Simulation summary

* cubic perovskite SnSrO₃: DFT (r2SCAN) total magnetic moment per atom 0.0 μ_B/atom
* CrLi₄O₅ in #15: r²SCAN+rVV10 total magnetic moment per atom 0.0 μ_B/atom
* Ga₃Fe₂ in #164: DFT (r2SCAN) (remark: the magnetic order is undecided) total magnetic moment per atom 0.0 μ_B/atom
* 2H-CoBaO₃ in #194: r²SCAN+rVV10 (remark: the magnetic order is undecided) total magnetic moment per atom 0.2 μ_B/atom
* ULu₆O₁₂ in #148: r²SCAN+rVV10 total magnetic moment per atom 0.0 μ_B/atom
* Ba₃P₂O₆ in #166: DFT (r2SCAN) total magnetic moment per atom 0.0 μ_B/atom
* GdLi₃P₂ in #164: DFT (r2SCAN) (remark: the magnetic order is undecided) total magnetic moment per atom 0.0 μ_B/atom
* Sr₄Ba₃O₇ in #166: DFT (r2SCAN) total magnetic moment per atom 0.0 μ_B/atom